Calculated properties

formula	symmetry	system	theory	remark	result	lab value
Ni3N	P6322	Zn substituting for Ni, 1 in 18	DFT-HSE06	-	substitution energy -0.2 eV	-
Ir2FeTi3	P4/mmm, no. 123	(110) facet, 4.1 Å film	DFT-r2SCAN	-	density of states within about 0.2 eV of the Fermi level 1.015 states/eV per atom; spin polarisation near the Fermi level -9.59 %; largest spin moment on one atom 2.732 μB	-
Au4NiY5	P4/mmm, no. 123	(101) facet, 6.9 Å film	DFT-r2SCAN	-	density of states within about 0.2 eV of the Fermi level 0.711 states/eV per atom	-
Nb2Sn2PtS10	Cm, no. 8	two-dimensional (2D) nanosheet, 2 layers	HSE06+D3(BJ)	doubtful	ionization potential 6.0 eV	-
PtNi3La2Ge4	C222, no. 21	Al atom occupying a Ge lattice site (site 1 of 3), 1 in 12	DFT-r2SCAN	-	lattice constant a 5.941 Å; lattice constant b 5.953 Å; lattice constant c 9.953 Å; mean distance from the doped site to its 4 nearest neighbours 2.450 Å; change in volume per atom 0.022 %	-
UAsTe	P4/nmm, no. 129	(100) facet, 4.1 Å film	PBEsol+SOC	doubtful: so small a gap may close between the k-points	theoretical band gap 0.0 eV	bulk UAsTe (UGeTe type, I4/mmm): band gap 0 eV (metallic, no gap)
BeRbF3	P212121, no. 19	-	DFT-PBEsol	-	energy of formation -3.1 eV per atom	-
Nb2Se	-	slab cut parallel to the (100) plane, about 14 Å thick, with Ta for the outermost Nb	MS-PBEl	-	work function 3.8 eV	-